Calculated properties

Within LAK on r2SCAN geometries, Si3Ge (P-4m2) at a substitutional Tl doping level of 1.5×10²¹/cm³ (4.17% of Si positions) (chemically ordered alloy, supercell of neutral dopants, mm2 dopant site with 2 Si and 2 Ge nearest neighbors, lattice constants from undoped r2SCAN, SOC not included) (remark: not checked against measurements; another form is close in energy, and other methods may prefer it; the band is ill-defined at some k-points) is found to have a spectral weight kept by the unfolded band (at the Fermi surface) of 58 %, a share of the band on Tl (at the Fermi surface) of 13 % and a share of the band on the replaced atom before doping (at the Fermi surface) of 2.8 %.